Computed values

DFT-r2SCAN predicts that Al₅Cu₂Nd (Immm, orthorhombic) (partner: Mg(0001), face: (0 0 1)) has a r²SCAN adhesion energy per unit area on magnesium (0001) of 1.30 J/m².